Computed values

formula & space group & functional & remark & net magnetic moment [μB/atom] \\
\hline
neodymium palladium antimonide (Nd$_{2}$Pd$_{3}$Sb$_{4}$) & P2$_{1}$/m & r²SCAN+rVV10 & 4f moments left out & 0.0 \\